Calculated properties

We ran optB88-vdW//rev-vdW-DF2 on B2 on the mixed cobalt/silicon-terminated CoSi (100) surface (remark: the same calculation in rev-vdW-DF2 missed its lab check; the surface itself rearranges) and found that its formation energy (against BH3(g) and H2(g)) is -1.43 eV.